Calculations on a C atom occupying a Te lattice site (CTe) in zinc telluride (in the q = -2 charge state) with r2SCAN meta-GGA yield a diagonal element of the isotropic on-site force-constant matrix of C of 15.0 eV/Å².